Calculated properties

hcp Ru asymmetric 22° GB (10 -9 -1 7)/(5 -11 6 7) with interstitial O, stability rank 3 (of 136 sites, from the most stable down) by ML interatomic potential, 0.84 solute atoms per nm² of area by r²SCAN + Landauer transport (remark: this method missed its lab check on pure metals' clean boundaries; the solute changed the boundary's structure) => specific resistance added to the clean boundary's -0.021 fΩ m², specific resistance 0.641 fΩ m², mean electron reflection probability (incident from the (10 -9 -1 7) grain) 49.9 %, mean electron reflection probability (incident from the (5 -11 6 7) grain) 51.1 %, Landauer conductance per area 0.7872 ×10¹⁵ S/m²
otherwise clean silicon (001)-(2×1) surface, reaction H* + H* → H2(g) (recombinative desorption) at neighbouring atoms of two dimers in one row (Ge-H and Ge-H), cell cross-section 2.36 nm² parallel to the surface by r²SCAN+rVV10 (remark: not checked against measurements; a state with two lone dangling bonds may have a lower, spin-polarized form) => reaction energy (to the separated products) 1.22 eV, reaction energy (to the adsorbed products, before desorption) 1.15 eV, desorption energy of the gaseous product 0.07 eV
ZnInGaO<sub>4</sub> (IGZO) [R3m], Co dopant on a Zn site (Co<sub>Zn</sub>) by DD-RSH-CAM (remark: not converged with the cell's size; less sure for a partly filled d or f shell; the carriers may be the host's own; a charge may not be stable; the host's gap may be too wide; this method missed its lab check) => transition level above valence band (+3/+2) 0.47 eV, transition level below conduction band (+3/+2) 4.00 eV
aqueous cleavage of the Ge-N bond of Ge(OH)3-NHGeH3 (a cluster model of germanium oxynitride) by H3PO4, 3 additional explicit water molecules, 1 M etchant, associative mechanism by ωB97M-V/SMD//B3LYP-D4 (remark: this method missed its lab check) => gas-phase electronic part of the Gibbs energy barrier at 25 °C 7.4 kJ/mol, continuum solvation part of the Gibbs energy barrier at 25 °C 47.6 kJ/mol, zero-point part of the Gibbs energy barrier at 25 °C -8.4 kJ/mol, thermal enthalpy part of the Gibbs energy barrier at 25 °C 0.6 kJ/mol, entropic (-TΔS) part of the Gibbs energy barrier at 25 °C -2.6 kJ/mol
free pair of neutral hafnium and platinum atoms, lowest electronic state found, unrestricted calculation by scalar-relativistic ωB97M-V (remark: unlike r2SCAN's) => net number of unpaired spins (0.45 Å apart) 0.00, net number of unpaired spins (1.4 Å apart) 0.00
Co(0001) (clean surface), reaction HfCl4 → HfCl3* + Cl*, cell footprint 0.84 nm² by RPBE//r²SCAN+rVV10 (remark: not checked against measurements) => reaction energy (from the separated reactants to the adsorbed products) -0.14 eV
gas-phase dissociation SnH3(iPr)⁻ → SnH3 + iPr⁻ by ωB97M-V//ωB97X-D3(BJ) (remark: not checked against measurements; the ion is at best metastable) => dissociation energy at 0 K 2.30 eV
gas-phase protolysis MoO2Br2 + CH3CH(CH3)OH → MoO2(CH3CH(CH3)O)Br + HBr by ωB97M-V//ωB97X-D3(BJ) (remark: this method missed its lab check on activation energies) => activation enthalpy at 298 K (from separated reactants, singlet path) 22.6 kJ/mol
wurtzite CdSe [P63mc], Cu on Cd's site by DFT-HSE06 (remark: a further charge may be stable; this method missed its lab check) => highest stable charge 0.00 e, lowest stable charge -1 e
aqueous [Ga(C6H4O2)(OH)(H2O)3], octahedral, singlet, ligand bound by 2 phenolic O; ligand, in any protonation state: catecholate by B3LYP-D4/C-PCM with no outer waters => bond length from Ga to the ligand's phenolic O 1.932 Å, bond length from Ga to hydroxide 1.863 Å, shortest bond length from Ga to water 2.145 Å, longest bond length from Ga to water 2.153 Å
Si(001)–Si<sub>2</sub>N<sub>2</sub>O interface, mean line of the regular Si atoms inside the amorphous Si2N2O in a stack by PBEsol ΔSCF on HSE06 geometries (remark: one small model of the interface; the frozen core made Si's shifts 12% too large in test molecules; includes this model's interface dipole) => core-level Si 2p binding-energy shift (relative to the mean line inside the Si) 2.61 eV
AlN (wurtzite), Ca content 4.17% and Sn content 4.17% of cation sites, relaxed lattice parameters and positions (zero stress), one Al<sub>44</sub>Ca<sub>2</sub>Sn<sub>2</sub>N<sub>48</sub> SQS, no configurational averaging by r²SCAN+rVV10 => mean Born effective charge of Al (perpendicular to c) 2.54 e, mean Born effective charge of Al (along c) 2.69 e, mean Born effective charge of Ca (perpendicular to c) 2.15 e, mean Born effective charge of Ca (along c) 2.20 e, mean Born effective charge of Sn (perpendicular to c) 3.15 e, mean Born effective charge of Sn (along c) 3.48 e
CHCCHCHC adsorbed on the (10-12) facet of NbSi<sub>2</sub> with Si as the terminating layer by optB88-vdW//rev-vdW-DF2 (remark: the same calculation in rev-vdW-DF2 missed its lab check) => formation energy (against CH4(g) and H2(g)) 5.32 eV
CHCHCH adsorbed on Al/Ir-terminated IrAl(110) by rev-vdW-DF2 => net Bader charge on the adsorbate -0.37 e, work function change on adsorption (one adsorbate per 1.02 nm²) -0.40 eV, highest harmonic wavenumber of the adsorbate 3020 cm-1
amorphous indium gallium oxide with an atomic In:Ga ratio of 2:1, O atom (bonded to 3 In and 1 Ga at 1.96 to 2.27 Å), melt-quench model no. 2, without defects by LAK on r²SCAN geometries (remark: such values missed their lab check; a learned potential made the glass) => quadrupole coupling C_Q of ¹⁷O -2.31 MHz
amorphous HfO<sub>2</sub> film surface with an areal OH density of 6.7/nm², reaction OH* + benzotriazole → C6H4N3* + H2O, cell footprint 1.19 nm² by HSE06-D3(BJ)//r²SCAN+rVV10 (remark: r2SCAN+rVV10 missed its lab check on barriers; a lower path may exist; one patch of a glass that a learned potential made; other bonds change too) => activation barrier (from the adsorbed state) 0.44 eV, transition-state energy (relative to the separated reactants) -1.27 eV
surface reaction Al(CH3)2(ads) + RuCl4(ads) → Al(CH3)2Cl(ads) + RuCl3(ads) on Al-terminated RuAl(100) by RPBE//rev-vdW-DF2 (remark: this method puts whole depositions too far uphill; a bond is so stretched that an adsorbate may be little more than its pieces) => reaction energy (each species adsorbed separately) -0.85 eV
methylated amorphous SiO<sub>2</sub> with 2.8 Si-CH<sub>3</sub>/nm² and 1.4 OH/nm² (model of SiOCH), tricarbonyl(1,3-cyclohexadiene)ruthenium adsorbed on a full inhibitor layer of butylphosphonic acid (bound by BuPO3H2 + OH* → PC4H10O3* + H2O; 0.7 per nm²), 10 Pa gas pressure, 1.45 nm² cell by transition-state theory on HSE06-D3(BJ)//r²SCAN+rVV10 (remark: not checked against measurements; one patch of a glass that a learned potential made; the slab may have a lower form; with estimated vibrations) => log10 of the equilibrium fractional coverage by the intact molecule, ignoring reactions (250 °C) -7.8
In-Ga-Zn oxide (amorphous, 5:1:3 metal atomic ratio), In atom (bonded to 4 O; to 5 O without the defect; 3.86 Å from the defect) at an O vacancy holding one H (charge -1; as H on metal; the missing O was bonded to 3 In and 1 Zn; nearest metals In at 1.9 Å, Zn at 2.3 Å, In at 2.3 Å, In at 2.5 Å and In at 3.7 Å) by DFT-r2SCAN (remark: such values missed their lab check, which had only other elements; a learned potential made the glass; it may ionize in a larger cell; metals trap two of the electrons, and in HSE06 such forms are almost never as stable as charge +1) => quadrupole coupling C_Q of ¹¹⁵In 285 MHz, field-gradient asymmetry η 0.57
InP(110) + 10.9 H/nm² (adsorbed on the bare surface), removal of one surface atom as InH3(g), simulation cell with a 1.47 nm² cross-section parallel to the surface by rev-vdW-DF2//r²SCAN+rVV10 (remark: not checked against measurements; a rebuilt layer, which a real surface needn't reach; an upper bound) => removal energy (at the easiest site found, with any ligands taken from the surface) 2.87 eV
otherwise H-covered Si(001)-2×1, with one Sb atom in the nearest like top site that isn't bonded to the site, reaction Si2H6(g) → SiH3* + SiH3* (dissociative adsorption) at the two atoms of one dimer (bare Si and bare Si), no H on Sb, 2.36 nm² cell by transition-state theory on r²SCAN+rVV10 (remark: this method missed its lab check on barriers) => log10 of the rate of crossing the barrier in s⁻¹ (from the gas at 1 Torr, per free site, 400 °C) 1.6, log10 of the rate of crossing the barrier in s⁻¹ (from the gas at 1 Torr, per free site, 600 °C) 1.8, log10 of the rate of crossing the barrier in s⁻¹ (from the gas at 1 Torr, per free site, 800 °C) 1.9, log10 of the rate of crossing the barrier in s⁻¹ (from the gas at 1 Torr, per free site, 1000 °C) 2.0, log10 of the rate constant of crossing the barrier in s⁻¹ (from the adsorbed state, 400 °C) 9.2, log10 of the rate constant of crossing the barrier in s⁻¹ (from the adsorbed state, 600 °C) 10.0
SiH<sub>3</sub>Br/Mo(110) by optB88-vdW//rev-vdW-DF2 (remark: the same calculation in rev-vdW-DF2 missed its lab check; some starts fell apart, so it may be short-lived) => adsorption energy (negative if bound) -2.37 eV, formation energy (against SiH4(g), HBr(g) and H2(g)) -3.13 eV
CH<sub>3</sub>CCHC(CH<sub>2</sub>)O* → CH<sub>3</sub>CCHCCH<sub>2</sub>* + O* on the Al-terminated θ-CuAl<sub>2</sub>(001) surface by harmonic transition-state theory on optB88-vdW//rev-vdW-DF2 (remark: the same calculation in rev-vdW-DF2 missed its lab check on barriers) => log10 of the forward rate constant in s⁻¹ (200 °C) 5.4, log10 of the forward rate constant in s⁻¹ (300 °C) 6.9, log10 of the forward rate constant in s⁻¹ (400 °C) 8.0, log10 of the backward rate constant in s⁻¹ (300 °C, per site at unit coverages) -6.4
Al(CH<sub>3</sub>)Br<sub>2</sub>* dissociation to Al(CH<sub>3</sub>)Br* + Br* on the (110) face of the γ phase of TiAl, Al-terminated by rev-vdW-DF2 => Al-Br distance in the transition state (breaking bond) 3.18 Å, magnitude of the transition state's imaginary frequency (rigid slab) 41 cm-1, net Bader charge on the adsorbate in the transition state -1.23 e, zero-point correction to the forward barrier -0.01 eV